* Ir2Rh3 [P21/m]: hybrid DFT (HSE06) (remark: doubtful: it includes the strain energy of another functional's geometry) ΔE_f -0.01 eV per atom